Computed values

[r²SCAN] V_O near the nitrided SiO2/polar-face 4H-SiC interface, d = 1.5 Å into a-SiO2 from interface #2, 4H-SiC(000-1) (C face)/SiO2 (nitrided), site CN = 2 (to Si) (remark: one site in one model; shallow levels aren't counted): stable charge state at the VBM of 4H-SiC = 2 e, stable charge state at the CBM of 4H-SiC = 0.00 e